DFT results

Task: estimate the DFT (PBEsol) result for Hg3Zn5S8 (space group P3m1) (remark: doubtful).
Answer: average lattice thermal conductivity at 300 K 1.662 W/(m K) and c-axis κ_lat at 300 K 0.674 W/(m K)

Q: What does DFT (PBEsol) give for ZrRhPtIn (space group I-4m2)?
A: The E_form is -0.79 eV/atom.

Q: What does DFT (PBEsol) give for Al₄InNPAs₃ (space group Cm)?
A: The compression modulus is 83 GPa.

Task: estimate the PET-OMat-S (machine-learned potential) result for Ru₂AgGa₄ (space group I4/mmm).
Answer: mean atomic volume 16.3 Å³/atom

Q: What does DFT (r2SCAN) give for Li2MgHgF6 (space group R3) (+1% uniaxial strain along [0001])?
A: The mean atomic volume is 11.1 Å³/atom.

Task: estimate the Stillinger-Weber (force field) result for Hg₃Zn₃Se₄Te₂ (space group Cm).
Answer: mean atomic volume 27.2 Å³/atom

Task: estimate the BEEF-vdW result for TiPt5 (space group Cmmm).
Answer: mean atomic volume 15.7 Å³/atom

Q: What does AM05 give for KAg₂Sb (space group Fm-3m) (on the lattice of KNa2Sb)?
A: The DOS within ~0.2 eV of E_F is 0.219 states/eV per atom and the mean magnitude of the group velocity on the Fermi surface is 5.815 10⁵ m/s.

Q: What does DFT (PBEsol) give for AlB₂N₃ (space group P6₃mc) (-1.5% biaxial strain in the (0001) plane, other dimensions held)?
A: The E_strain is 7.986 meV/atom and the average in-plane stress (tensile positive) is -11.52 GPa.

Task: estimate the PET-OMat-S (machine-learned potential) result for WMoSiGe₃ (space group Amm2).
Answer: polycrystalline shear modulus in the Voigt-Reuss-Hill approximation 131.2 GPa, isotropic Young's modulus in the Voigt–Reuss–Hill (VRH) scheme 312.5 GPa, Hill-averaged Poisson ratio 0.191, longitudinal acoustic velocity (polycrystalline average) 5.941 km/s, transverse elastic wave velocity in the polycrystal 3.670 km/s and Θ_D (elastic) 489.3 K

Q: What does HSE06+D3 give for YOI (space group R-3m)?
A: The mean atomic volume is 23.6 Å³/atom.

Task: estimate the SevenNet-l3i5 (machine-learned potential) result for Li₂GeF₆ (space group P-31m).
Answer: E_form -2.75 eV/atom

Task: estimate the BLYP result for CdAlInS₄ (space group I-4).
Answer: CBM effective mass 0.31 m0

Task: estimate the DFT (PBEsol) result for Sc₂Se₃ (space group R-3c) (remark: without LO-TO splitting).
Answer: maximum zone-center phonon frequency (no LO-TO splitting) 294 cm^-1

Q: What does WC give for MnAlF₅ (space group Immm) (+2.4% biaxial strain in the (100) plane)?
A: The magnetization M is 0.71 μB/atom.

Q: What does DFT (PBEsol) give for In₂TeS (space group Pmn2₁) (+2% uniaxial strain along [001]) (remark: doubtful: it relaxed to a cell whose proportions differ from the given one's by over 8%)?
A: The static dielectric constant ε_0 is 28.3.

Q: What does HISS give for YCuGa2Al4 (space group P4/mmm)?
A: The DOS within ~0.2 eV of E_F is 0.213 states/eV per atom.

Task: estimate the r2SCANh result for In₃Al₂P₃As₂ (space group Imm2) (-2% biaxial strain in the (001) plane).
Answer: computed minimum direct band gap 1.780 eV

Q: What does DFT (r2SCAN) give for Mo2RhNi (space group P4/mmm)?
A: The density is 10.69 g/cm3, the average nearest-neighbor distance is 2.660 Å, the a is 3.761 Å, the unit-cell edge length c is 3.882 Å and the average distance from the Rh site to its 12 nearest neighbors is 2.688 Å.

Q: What does DFT (r2SCAN) give for La₂PtPdP₂ (space group P-6m2) (+1% biaxial strain in the (0001) plane)?
A: The lattice strain Δd/d_0 of the (0001) planes is -0.874 %.

Task: estimate the r2SCAN+D3(BJ)-ATM result for InGaAl₄P₂As₄ (space group Cm) (+3% biaxial strain in the (100) plane).
Answer: average ε_∞ 9.079 and orientationally averaged refractive index in the long-wavelength limit 3.013

Q: What does DFT (r2SCAN) give for MgAs₂ (space group P2₁/m) (remark: without LO-TO splitting)?
A: The maximum zone-center phonon frequency (no LO-TO splitting) is 258 cm^-1.

Task: estimate the hybrid DFT (HSE06) result for CaNb₂O₆ (space group C2/m) (-1% biaxial strain in the (001) plane).
Answer: computed electronic band gap 5.40 eV

Q: What does DFT (PBEsol) give for Hg₄Se₃Te (space group Pmm2)?
A: The mean atomic volume is 30.2 Å³/atom.